Calculated properties

We ran r²SCAN+rVV10 on In and Y co-doped wurtzite AlN (4.17% and 4.17% of cation sites, respectively) (stress-free, one quasi-random Al44In2Y2N48 cell, uniform polarization reversal through the layered hexagonal structure) and found that its volume per cation at the transition state is 20.48 Å³, its c/a ratio at the transition state is 1.285 and its calculated VBM–CBM gap (at the transition state) is 3.26 eV.
When Y/V co-doped tetragonal ZrO₂ (P42/nmc) with 6.25% Y and 6.25% V on the cation sites (stress-free, one quasi-random Zr28Y2V2O64 cell) is calculated with r²SCAN+rVV10, the cell volume normalised by the number of cation sites is 33.83 Å³.
We ran r²SCAN+rVV10 on HfO₂:(Y,P) in the polar Pca2₁ phase, on 3.12% and 3.12% of cation sites respectively (stress-free, one quasi-random Hf30YPO64 cell, uniform polarization reversal through the tetragonal structure) and found that its volume per cation at the transition state is 33.50 Å³ and its calculated VBM–CBM gap (at the transition state) is 4.85 eV.
When Hf₀.₅Zr₀.₅O₂:(La,H) in the polar Pca2₁ phase, 3.12% cation-site La and 1.56% anion-site H (stress-free, one quasi-random Zr16Hf15LaO63H cell) is calculated with r²SCAN+rVV10, the cell volume normalised by the number of cation sites is 33.81 Å³ and the average polar anion displacement relative to the fluorite structure is 0.283 Å.
We ran r²SCAN+rVV10 on Hf₀.₅Zr₀.₅O₂:Sc,Cl (antipolar Pbca, Sc = 6.25% of cations, Cl = 3.12% of anions) (stress-free, one quasi-random Hf15Zr15Sc2O62Cl2 cell) and found that its cell volume normalised by the number of cation sites is 33.77 Å³.
We ran r²SCAN+rVV10 on polar orthorhombic (Pca21) HfO2 with Be on 3.12% of the cation sites and compensating vacancies on 1.56% of the O sites ((111) film at +2% biaxial strain, one quasi-random Hf31BeO63 cell, uniform polarization reversal with the polar and spacer layers swapping roles) (remark: another path to the same state is lower) and found that its volume per cation at the transition state is 35.58 Å³ and its calculated VBM–CBM gap (at the transition state) is 4.35 eV.
We ran r²SCAN+rVV10 on Zn and Ti co-doped wurtzite AlN (8.33% and 8.33% of cation sites, respectively) ((0001) film at 0% biaxial strain, one quasi-random Al40Zn4Ti4N48 cell, uniform polarization reversal through the layered hexagonal structure) and found that its volume per cation at the transition state is 19.01 Å³, its c/a ratio at the transition state is 1.421 and its calculated VBM–CBM gap (at the transition state) is 1.43 eV.
When polar o-Hf₀.₇₅Zr₀.₂₅O₂ with 3.12% of the cations replaced by Ti (stress-free, one quasi-random Hf23Zr8TiO64 cell, uniform polarization reversal through the tetragonal structure) is calculated with r²SCAN+rVV10, the volume per cation at the transition state is 33.29 Å³ and the calculated VBM–CBM gap (at the transition state) is 3.75 eV.
When layered hexagonal (held flat) AlN with Ga on 12.5% of the cation sites and La on 12.5% of the cation sites (stress-free, one quasi-random Al36Ga6La6N48 cell) is calculated with r²SCAN+rVV10, the cell volume normalised by the number of cation sites is 22.54 Å³ and the ratio of lattice constants c/a is 1.327.
We ran r²SCAN+rVV10 on antipolar orthorhombic (Pbca) Hf0.5Zr0.5O2 with Sr on 3.12% of the cation sites and Ta on 6.25% of the cation sites (stress-free, one quasi-random Zr15Hf14Ta2SrO64 cell) and found that its cell volume normalised by the number of cation sites is 33.41 Å³.
When polar orthorhombic (Pca21) Hf0.5Zr0.5O2 with Ba on 3.12% of the cation sites and compensating vacancies on 1.56% of the O sites ((001) film at 0% biaxial strain, one quasi-random Zr16Hf15BaO63 cell, uniform polarization reversal through the tetragonal structure) is calculated with r²SCAN+rVV10 (remark: the tetragonal structure is no minimum here, so the path may pass by others), the volume per cation at the transition state is 33.94 Å³ and the calculated VBM–CBM gap (at the transition state) is 4.29 eV.
When polar o-ZrO₂ with 12.5% of the cations replaced by Ti (clamped to the polar phase's (111) plane at -2% biaxial strain, in its own lowest orientation, one quasi-random Zr28Ti4O64 cell) is calculated with r²SCAN+rVV10, the cell volume normalised by the number of cation sites is 32.50 Å³ and the σin-plane, mean (+ tensile, − compressive) is -7.5 GPa.
When zinc blende Zn₀.₆₇Mg₀.₃₃O doped with 4.17% Ca on the cation sites (stress-free, one quasi-random Zn30Mg16Ca2O48 cell) is calculated with r²SCAN+rVV10, the cell volume normalised by the number of cation sites is 23.79 Å³.
When BeO in the flat-layer P6_3/mmc-type hexagonal structure (planarity imposed), 41.7% of cation sites occupied by Zn (stress-free, one quasi-random Be28Zn20O48 cell) is calculated with r²SCAN+rVV10, the cell volume normalised by the number of cation sites is 18.18 Å³ and the ratio of lattice constants c/a is 1.566.
When titanium-doped o-Hf₀.₅Zr₀.₅O₂ (Pbcn), dopant content 12.5% of cation sites (clamped to the polar phase's (001) plane at -2% biaxial strain, in its own lowest orientation, one quasi-random Hf14Zr14Ti4O64 cell) is calculated with r²SCAN+rVV10, the cell volume normalised by the number of cation sites is 35.52 Å³ and the σin-plane, mean (+ tensile, − compressive) is -1.6 GPa.
When ZnS in the flat-layer P6_3/mmc-type hexagonal structure (planarity imposed), 33.3% of cation sites occupied by Ca (stress-free, one quasi-random Zn32Ca16S48 cell) is calculated with r²SCAN+rVV10, the cell volume normalised by the number of cation sites is 43.77 Å³ and the ratio of lattice constants c/a is 1.349.
When Al/W co-doped orthorhombic Pbcn Hf₀.₅Zr₀.₅O₂ with 12.5% Al and 6.25% W on the cation sites (stress-free, one quasi-random Hf13Zr13Al4W2O64 cell) is calculated with r²SCAN+rVV10, the cell volume normalised by the number of cation sites is 35.00 Å³.
We ran r²SCAN+rVV10 on tetragonal (P42/nmc) ZrO2 with Al on 12.5% of the cation sites and compensating vacancies on 3.12% of the O sites (clamped to the polar phase's (001) plane at 0% biaxial strain, in its own lowest orientation, one quasi-random Zr28Al4O62 cell) (remark: the tetragonal cell is distorted, and is tetragonal only on average) and found that its cell volume normalised by the number of cation sites is 33.45 Å³ and its σin-plane, mean (+ tensile, − compressive) is 2.5 GPa.
We ran r²SCAN+rVV10 on polar o-Hf₀.₅Zr₀.₅O₂ with 6.25% of the cations replaced by Sn (clamped to the polar phase's (111) plane at -2% biaxial strain, in its own lowest orientation, one quasi-random Hf15Zr15Sn2O64 cell) and found that its cell volume normalised by the number of cation sites is 32.71 Å³ and its σin-plane, mean (+ tensile, − compressive) is -8.5 GPa.
We ran r²SCAN+rVV10 on AlN (wurtzite, overall cation-site occupancy: Mg 12.5%, Hf 12.5%, adjacent basal planes filled with dopants in turn) (stress-free, Al36Mg6Hf6N48 cell, lowest unconstrained path found for polarization reversal in 48 formula units) and found that its volume per cation at the transition state is 22.86 Å³, its c/a ratio at the transition state is 1.644 and its calculated VBM–CBM gap (at the transition state) is 2.78 eV.
When Ga and La co-doped wurtzite AlN (4.17% and 4.17% of cation sites, respectively) (stress-free, one quasi-random Al44Ga2La2N48 cell, uniform polarization reversal through the layered hexagonal structure) is calculated with r²SCAN+rVV10, the volume per cation at the transition state is 20.46 Å³, the c/a ratio at the transition state is 1.278 and the calculated VBM–CBM gap (at the transition state) is 3.14 eV.
We ran r²SCAN+rVV10 on antipolar o-HfO₂ (Pbca) with 6.25% Gd cation substitution compensated by 1.56% vacancies on the O sublattice (clamped to the polar phase's (001) plane at -3% biaxial strain, in its own lowest orientation, one quasi-random Hf30Gd2O63 cell) and found that its cell volume normalised by the number of cation sites is 32.93 Å³ and its σin-plane, mean (+ tensile, − compressive) is -4.3 GPa.
We ran r²SCAN+rVV10 on antipolar o-Hf₀.₂₅Zr₀.₇₅O₂ (Pbca) with 6.25% Ga cation substitution compensated by 1.56% vacancies on the O sublattice (stress-free, one quasi-random Zr23Hf7Ga2O63 cell) and found that its cell volume normalised by the number of cation sites is 33.27 Å³.
When ZrO₂:(Mg,W) in the polar Pca2₁ phase, on 3.12% and 3.12% of cation sites respectively (stress-free, one quasi-random Zr30MgWO64 cell, uniform polarization reversal with the polar and spacer layers swapping roles) is calculated with r²SCAN+rVV10 (remark: the band's highest image may be no saddle; another path to the same state is lower), the volume per cation at the transition state is 36.67 Å³ and the calculated VBM–CBM gap (at the transition state) is 3.48 eV.